{"formula": "tetragonal O12 Si4 Sr2 Th1(0 0 1) surface", "sg": "P4/nbm", "xc": "DFT (PBEsol)", "surface energy [J/m²]": 1.32}
{"formula": "orthorhombic Ba1 Ga4 La3(0 0 1) surface", "sg": "Pmm2", "xc": "r2SCAN+rVV10", "surface energy [J/m²]": 0.43}
{"formula": "rhombohedral Hf2 N9 Sc1 Ti6(01-18) surface", "sg": "R-3m", "xc": "r2SCAN meta-GGA", "surface energy [J/m²]": 1.96}
{"formula": "monoclinic Al1 Ga1 Se3(0 1 0) surface", "sg": "Cc", "xc": "r2SCAN+rVV10", "surface energy [J/m²]": 0.61}
{"formula": "Li2BiSbO6", "sg": "Pnn2", "case": "(012) surface", "xc": "r2SCAN meta-GGA", "remark": "may be polar", "surface energy [J/m²]": 1.13}
{"formula": "HfTi2N3", "sg": "C2/c", "case": "(13-3) surface", "xc": "r2SCAN meta-GGA", "surface energy [J/m²]": 1.53}
{"formula": "orthorhombic Pt2 Ta1(1 1 0) surface", "sg": "Cmcm", "xc": "r2SCAN meta-GGA", "surface energy [J/m²]": 2.28}
{"formula": "tetragonal Bi2 La4 Ni1(3 1 0) surface", "sg": "I-42d", "case": "non-spin-polarized", "xc": "DFT (PBEsol)", "surface energy [J/m²]": 0.78}
{"formula": "monoclinic As1 Au1 Ca2(1 1 -2) surface", "sg": "P21/m", "xc": "r2SCAN meta-GGA", "surface energy [J/m²]": 0.65}
{"formula": "triclinic Ag1 Cd3 Gd1 Hg7 Se8 Te4(1 -1 0) surface", "sg": "P1", "xc": "r2SCAN+rVV10", "surface energy [J/m²]": 0.29}